Task: estimate the DFT (r2SCAN) result for CdHgC₄N₄SeS₃ (space group P1) (remark: doubtful).
Answer: hole mass (harmonic mean over directions) 5.029 m_e

Task: estimate the DFT (PBEsol) result for CaAl2O4 (space group P6322) (remark: doubtful).
Answer: hole mass (harmonic mean over directions) 1.639 m_e

Task: estimate the HLE17 result for ZnGa₂SnO₆ (space group P3̄m1) (remark: doubtful).
Answer: hole mass (harmonic mean over directions) 2.356 m_e

Task: estimate the DFT (r2SCAN) result for Na₂Al₂S₃Te (space group C2) (remark: doubtful).
Answer: hole mass (harmonic mean over directions) 1.736 m_e

Task: estimate the DFT (PBEsol) result for Al₃Ga₅C₂O₈ (space group P1) (remark: doubtful).
Answer: hole mass (harmonic mean over directions) 6.322 m_e

Task: estimate the GAM result for Ga₅AlP₂As₄ (space group R3).
Answer: hole mass (harmonic mean over directions) 0.169 m_e, shear modulus (Hill average) 44.36 GPa, Young's modulus (Hill average) 107.3 GPa, elastic constant C11 126.4 GPa and elastic constant C12 35.89 GPa

Q: What does DFT (PBEsol) give for BiSb₃O₈ (space group C2) (remark: doubtful)?
A: The hole mass (harmonic mean over directions) is 2.973 m_e.

Q: What does DFT (PBEsol) give for Ba₃Pb₂SnS₆ (space group C2) (remark: doubtful)?
A: The hole mass (harmonic mean over directions) is 0.822 m_e.

Task: estimate the r²SCAN+D3(BJ) result for ZnIn2HfO6 (space group R3).
Answer: hole mass (harmonic mean over directions) 1.532 m_e

Q: What does rVV10 give for As₂OS₂ (space group P1) (remark: doubtful)?
A: The hole mass (harmonic mean over directions) is 0.535 m_e.

Task: estimate the DFT (r2SCAN) result for Ag2In2Zr2Te3Se3 (space group Pm).
Answer: hole mass (harmonic mean over directions) 0.518 m_e, highest zone-centre vibration of the computed cell 218.4 cm⁻¹ and energy of mixing from AgInZrTe3 and AgInZrSe3 in the P21/m structure 31.15 meV/atom

Q: What does DFT (PBEsol) give for CsKRb₂Mg₄As₄ (space group I4mm)?
A: The hole mass (harmonic mean over directions) is 0.617 m_e, the shear modulus (Hill average) is 17.01 GPa, the Young's modulus (Hill average) is 41.40 GPa, the elastic constant C11 is 63.80 GPa and the elastic constant C12 is 8.31 GPa.

Task: estimate the BLYP result for Al₅PAs₃Sb (space group Imm2) (remark: doubtful).
Answer: hole mass (harmonic mean over directions) 0.241 m_e

Task: estimate the TASK result for Ga₂Al₃P₃As₂ (space group R3m).
Answer: hole mass (harmonic mean over directions) 0.299 m_e

Task: estimate the r²SCAN+D3(BJ)-ATM result for SrCdSSe (space group R3m).
Answer: hole mass (harmonic mean over directions) 0.565 m_e

Task: estimate the vdW-DF3-opt2 result for Rb₃NbSe₃Te (space group R3m).
Answer: hole mass (harmonic mean over directions) 1.900 m_e